First-principles data

We ran r2SCAN+rVV10 on tetragonal Cs2NaSeSi (No. 111) and found that its E_f is -0.83 eV/atom.
We ran r²SCAN on monoclinic Al2Ga2NbZr (No. 12) and found that its E_f is -0.48 eV/atom.
We ran r²SCAN on ScFe2Sn (I4/mmm) and found that its E_f is -0.04 eV/atom.
When orthorhombic GaLi4MgPd4 (No. 65) is calculated with r²SCAN, the E_f is -0.51 eV/atom.
We ran r²SCAN on trigonal AgAs4Ca2Cd3 (No. 164) and found that its E_f is -0.65 eV/atom.
We ran r²SCAN on ReB2-type tungsten diboride (No. 194) and found that its E_f is -0.37 eV/atom.
When monoclinic Ca11Co8Ge12O48Pd (No. 5) is calculated with r2SCAN+U, the E_f is -2.18 eV/atom.
When monoclinic Al2BaHfO6 (No. 5) is calculated with r²SCAN, the E_f is -3.45 eV/atom.
When trigonal Cu6Li11NaSn6 (No. 156) is calculated with r2SCAN+rVV10, the E_f is -0.29 eV/atom.
We ran r2SCAN+rVV10 on monoclinic aluminum monotelluride (No. 12) and found that its E_f is -0.43 eV/atom.
When cubic Cu16Y6Zn7 (No. 225) is calculated with r²SCAN, the E_f is -0.26 eV/atom.
We ran r2SCAN+D4 on rhombohedral Cl10Mo6S14Zn (No. 160) and found that its E_f is -0.91 eV/atom.
We ran r²SCAN on orthorhombic CaCl4Cs2 (No. 62) and found that its E_f is -2.39 eV/atom.
We ran r2SCAN+U+rVV10 on tetragonal Cu4O5W (No. 129) and found that its E_f is -1.05 eV/atom.
When monoclinic CuSe4Tl2V (No. 5) is calculated with r2SCAN+rVV10, the E_f is -0.60 eV/atom.
We ran r²SCAN on triclinic Al9Co10Mn (No. 1) and found that its E_f is -0.43 eV/atom.